Computed values

With r2SCAN+rVV10//rev-vdW-DF2, we obtain for the reaction Ru(tmm)* + O* → Ru* + CH2C(CH2)CH2O* on Ru(10-11) (tmm: trimethylenemethane) (remark: the same calculation in rev-vdW-DF2 missed its lab check; the saddle is only one stage's, and another may be higher; DFT didn't follow the whole path) an activation barrier from the separately adsorbed reactants of 2.42 eV.